dipolar dissociation (DD) channel e⁻ + CHF=CH → F⁻ + [C2H2]⁺ + e⁻ (gas phase), parent molecule: 2-fluorovinyl radical by CCSD(T)//ωB97X-D3(BJ) (remark: not checked against measurements) -> 0 K thermochemical limit for the reaction 9.86 eV